Computed values

With r2SCAN, harmonic, we obtain for LiZnF3 (space group #161) an RMS displacement of F along one axis at 298 K (r2SCAN) of 0.102 angstrom.